According to HSE06+D3, bismuth sulphide [Pnma, no. 62] has an enthalpy of formation of -0.4 eV/atom. In experiments on it, the formation enthalpy is -143.1 kJ/mol (bismuthinite).
According to r2SCAN+U, La₂MoO₆ [I4₁/acd, no. 142] has a bulk modulus B0 of 104 GPa.
According to r2SCAN+U+rVV10, CaNi₄O₈ [R3̄m, no. 166] has a magnetic moment of 0.0 μB/atom.
At the DFT (r2SCAN) level, gamma-molybdenum monocarbide shows an enthalpy of formation of -0.2 eV/atom. When it is measured, the formation enthalpy is -8.4 kJ/mol, or -0.0435 eV/atom (simple hexagonal, 298 K).
At the HSEsol level, Ag40GeSi7O32 [Cm] shows a computed band gap Eg of 1.7 eV.
According to DFT (r2SCAN), o-ScRuSi (1 0 2) has a surface formation energy of 1.8 J m⁻².
According to r2SCAN+U, scaled to measurement, CdBe₂Se₃ [Cmc2₁, no. 36] has a r²SCAN+U emission energy Eem of Mn²⁺ of 2.23 eV.
At the DFT (r2SCAN) level, ZnIn₂GeN₄ [Pmn2₁, no. 31] shows a volumetric mass density of 6.56 g/cm³, a formation energy with respect to competing phases of 21 meV atom⁻¹ and a cohesion energy of 3.84 eV/atom.
At the DFT (r2SCAN) level, Hf₂NiAl₃ [R3̄m, no. 166] shows a volume of 16 A^3/atom.
According to DFT (r2SCAN), CsSc₃Te₄ [P6₃/mmc, no. 194] has a volume of 30 A^3/atom.
According to DFT (r2SCAN), orthorhombic perovskite lanthanum scandium oxide has a volumetric mass density of 5.78 g/cm³, a formation energy with respect to competing phases of -63 meV atom⁻¹ and a cohesion energy of 7.13 eV/atom. Measurements on it find a density of 5.786 g/cm³ (perovskite, from unit-cell volume).
At the DFT (r2SCAN) level, NaNbN₂ (101̄4) [R3̄m, no. 166] shows a surface formation energy of 0.7 J m⁻².
At the DFT-LDA level, CaRh₂Ge₂ [I4/mmm, no. 139] shows an enthalpy of formation of -0.9 eV/atom.
At the DFT (r2SCAN) level, Nb₄C₂P (0 2 3) [Cmcm, no. 63] shows a work function φ of 3.8 eV.
According to DFT (r2SCAN), ReBe₈Sn₃Si₄P₁₆ [I4̄, no. 82] has a maximum local moment m_max of 0.43 μB, a Js of 0.00 T and an energetic preference for ferromagnetism over the lowest-lying alternative ordering of -24 meV per magnetic atom.
At the DFT (PBEsol) level, GaPb₂Sb [I4̄2d, no. 122] shows a magnetic moment of 0.0 μB/atom.
According to r2SCAN+rVV10, Cu₃Hg₂In₃Te₈ [P4̄, no. 81] has a bulk modulus B0 of 50 GPa.
At the DFT (r2SCAN) level, Zr27BC27 [P3m1] (no spin) shows a volume of 13 A^3/atom.
According to HSE06, as a correction to r2SCAN+rVV10, ordered Hf₀.₅Zr₀.₅O₂ (1 1 1̄) [P2₁/c, no. 14] has an IP_HSE06 of 8.44 eV and a hybrid-functional (HSE06) electron affinity at the most stable facet of 3.05 eV.
According to DFT (r2SCAN), barium metasilicate [P1̄, no. 2] has a shear modulus μ of 25 GPa and a modulus of elasticity of 66 GPa.
According to r2SCANh, tungsten digermanide [Pnma, no. 62] has a volumetric mass density of 11.69 g/cm³ and a formation energy with respect to competing phases of 55 meV atom⁻¹. In the lab, WGe2 (MoSi2 type, I4/mmm) shows a density of 12.1 g/cm³ (X-ray density, Ge-rich limit of homogeneity range, X-ray powder diffraction).
At the DFT (r2SCAN) level, the (0001) surface of W7Mo [R-3m] shows a work function φ of 4.1 eV.
According to hybrid DFT (HSE06), Zn₂GeSiN₄ [P2₁, no. 4] has a computed band gap Eg of 4.2 eV.
At the r2SCAN+U+rVV10 level, Ca₄MgFe₈O₁₇ (0 0 1) [P1, no. 1] shows a surface formation energy of 1.5 J m⁻².
According to hybrid DFT (HSE06), O3-lithium chromite has a computed Eg (direct) of 5.03 eV.
At the DFT (r2SCAN) level, Co₂CuSn [I4/mmm, no. 139] shows a shear modulus μ of 62 GPa and a modulus of elasticity of 159 GPa.
According to DFT (r2SCAN), BaAuGa [P2₁3, no. 198] has a magnetic moment of 0.0 μB/atom.
According to hybrid DFT (HSE06), LiNiVO4 [Imma] has a computed band gap Eg of 4.2 eV.
At the DFT (r2SCAN) level, scheelite calcium wolframate (0 0 1) shows an adsorption energy of H₂O at a cation site of -0.86 eV, an adsorption energy of CO at a cation site of -0.31 eV and a cation-site adsorption energy of CO relative to that of H₂O of 0.55 eV.
At the DFT (r2SCAN) level, Bi₁₄MoO₂₄ (1̄ 1 1) [P1, no. 1] shows a surface formation energy of 0.2 J m⁻².
At the r2SCAN+U ΔSCF, scaled to measurement level, calcio-olivine (calcium orthosilicate) shows a predicted lowest 4f → 5d excitation energy of Eu²⁺ of 1.87 eV.
At the r2SCAN+rVV10 level, ThBe₂ (101̄1) [P6/mmm, no. 191] shows a work function φ of 2.8 eV.